Calculated properties

## decomposition of adsorbed CH3CH(CH)NCHCNC(CH3)CH3 to adsorbed CH3C(CH3)NCCHN and adsorbed CH3CHCH on Co/Si-terminated CoSi2(110)
harmonic transition-state theory on optB88-vdW//rev-vdW-DF2 results
remark: the same calculation in rev-vdW-DF2 missed its lab check on barriers
log10 of the forward rate constant in s⁻¹ (200 °C): 6.2
log10 of the forward rate constant in s⁻¹ (300 °C): 7.5
log10 of the forward rate constant in s⁻¹ (400 °C): 8.4
log10 of the backward rate constant in s⁻¹ (300 °C, per site at unit coverages): 2.9

## As dangling bond backed by one As atom, one Ga atom and one In atom near the Al2O3 interface with the As-terminated (001) face of In0.5Ga0.5As, 1.4 Å into the In0.5Ga0.5As from interface 2, the lower As-terminated (001) face of In0.5Ga0.5As against Al2O3, total charge 0, reaction: As-H + H′2 → As-H′ + HH′
HISS + transition-state theory with a kT/h prefactor results
remark: one path at one site in one model; an end point may not be fully relaxed; more than one step, with one saddle converged; not checked against measurements
log10 of the zero-point-corrected reverse rate per second (at 125 °C): 0.9
log10 of the zero-point-corrected reverse rate per second (at 400 °C): 6.1